DFT results

We ran TASK on N on the O site near the interface of SiO$_2$ on Si$_3$N$_4$ (d = 1.4 Å from interface 2 into a-SiO$_2$, local coordination 2 × Si) (remark: one site in one model; shallow levels aren't counted) and found that its stable charge state q at E$_F$ = E$_V$ (amorphous Si$_3$N$_4$) is 0.00 e and its stable defect charge for the Fermi level at the bottom of the conduction band of amorphous Si$_3$N$_4$ is -1 e.